crystal & space group & theory & formation enthalpy [eV/atom] \\
\hline
RhMg2Ca6 & Fm-3m, No. 225 & r²SCAN & -0.12 \\
CaAg10In2 & Fmmm & r²SCAN & -0.06 \\
CuNi2Y5 & I4/mcm, No. 140 & r²SCAN & -0.21 \\
MgInVO4 & C2/m & r2SCAN+U & -2.42 \\
Sc3CBi & Cmmm, No. 65 & r²SCAN & -0.77 \\
Na3Fe2Se4 & Pnma & r²SCAN & -0.93 \\
C12H15Cl2NO2S & Cc, No. 9 & r2SCAN+rVV10 & -0.21 \\
C16H14F2N2O2 & P-1 & r2SCAN+rVV10 & -0.28 \\
Pd3PtB & Immm & r²SCAN & -0.24 \\
Au6HfY2 & C2/m, No. 12 & r²SCAN & -0.72 \\
Ca2Pt3CuSb4 & P-4m2 & r²SCAN & -0.70 \\
CuVO7Se2 & P21/c, No. 14 & r2SCAN+rVV10 & -1.32 \\
In2Ni2Ca & P4/nmm, No. 129 & r²SCAN & -0.24 \\
TlAsO3 & P-31c, No. 163 & r2SCAN+rVV10 & -1.29 \\
Al3Mg2Si2 & C2/m, No. 12 & r²SCAN & 0.05 \\
CoRh3Ir12 & P4/mmm & r²SCAN & 0.00 \\
Sc2La2SrO7 & I4/mmm, No. 139 & r²SCAN & -3.65 \\
Ga12Y4Ge & Im-3m, No. 229 & r²SCAN & -0.47 \\
Sr2RbCsAs2 & P4mm, No. 99 & r2SCAN+rVV10 & -0.99 \\
VS2Br2 & C2/m, No. 12 & r2SCAN+rVV10 & -0.82 \\
Sr2CuF7 & C2/c & r²SCAN & -3.13 \\
Bi12O20As & I23, No. 197 & r²SCAN & -1.30 \\
Ce2KBr8 & P-1, No. 2 & r2SCAN+U & -1.96 \\
TaTi3 & Cmcm, No. 63 & r²SCAN & 0.08 \\